Simulation summary

Task: estimate the r2SCAN molecular dynamics result for the recoil ejection of SiCl from the surface of Si0.5Ge0.5(100)-(2×1), with one H on each dimer atom, then modified (H replaced by Cl: 3.3 per nm²) (kick along the outward normal to the group SiCl as a whole, which has 3 Si-Ge bonds to the surface and whose Si lies 1.93 Å below the highest atom, 1.22 nm² cell at 0 K, one trajectory after a recoil of 8.046 eV).
Answer: largest displacement in the slab (as the SiCl comes clear) 1.06 Å